| compound | space group | system | method | result |
|---|---|---|---|---|
| PtCu3 | Pm-3m | - | r²SCAN | max. phonon frequency 249 cm-1; phonon band centre 157 cm-1; ΘD from the first moment of the phonon DOS 300 K; max. phononic bandgap width 0 cm-1; zero-point energy 29.1 meV/atom; specific heat at constant volume at 298 K 0.245 kJ/(kg K) |
| Ba2SrSnO | Imma | mobile holes (h⁺) | HSE06+SOC | S (900 K, doping 1e+18 cm⁻³) 15 uV/K; S (900 K, doping 1e+19 cm⁻³) 35 uV/K; S (900 K, doping 1e+20 cm⁻³) 105 uV/K |
| RbLaS2 | R-3m | electron transport | HSE06+SOC | S (600 K, doping 1e+18 cm⁻³) -632 uV/K; S (600 K, doping 1e+19 cm⁻³) -434 uV/K; S (600 K, doping 1e+20 cm⁻³) -242 uV/K; S (600 K, doping 1e+21 cm⁻³) -86 uV/K |
| Ta12MoO33 | C2 | - | r²SCAN | highest thickness-shear piezoelectric coupling K² 0.0 %; maximum effective transverse piezoelectric stress constant of a clamped thin film 0.06 C/m²; (e31,f²/ε)_max 0.01 GPa |